First-principles data

r²SCAN+rVV10 gives TlSnBr3 (No. 63) a density of 5.68 g/cm³, an energy above competing phases of 18 meV/atom and a cohesive energy of 2.93 eV/atom.
r²SCAN+rVV10 gives PdAs2O6 (P-31m) a density of 6.21 g/cm³, an energy above competing phases of -38 meV/atom and a cohesive energy of 4.23 eV/atom.
r²SCAN predicts that α-Al2O3 (No. 167) has a density of 3.99 g/cm³, an energy above competing phases of -314 meV/atom and a cohesive energy of 6.45 eV/atom. In the lab, it shows a density of 3.98 g/cm³ (sapphire, 293 K) and a cohesive energy of 3052 kJ/mol (α, 0 K, from formation enthalpies).
r²SCAN gives CsYCdSe3 (No. 63) a density of 4.93 g/cm³, an energy above competing phases of -6 meV/atom and a cohesive energy of 3.86 eV/atom. In experiments on it, the density is 5.114 g/cm³ (orthorhombic, 153 K, calculated from X-ray cell).
r²SCAN predicts that Zr5CuSn3 (No. 193) has a density of 7.65 g/cm³, an energy above competing phases of -16 meV/atom, a cohesive energy of 5.28 eV/atom and a states at Fermi level of 0.75 per eV per atom.
r²SCAN gives alpha-Zn2V2O7 (No. 15) a density of 3.95 g/cm³, an energy above competing phases of -20 meV/atom and a cohesive energy of 5.17 eV/atom.
GGA-PBE predicts that La3Sb (No. 221) has a density of 7.12 g/cm³, an energy above competing phases of 57 meV/atom, a cohesive energy of 4.47 eV/atom and a states at Fermi level of 1.22 per eV per atom.
r²SCAN predicts that CdSeO4 (No. 31) has a density of 5.23 g/cm³, an energy above competing phases of 8 meV/atom and a cohesive energy of 3.48 eV/atom.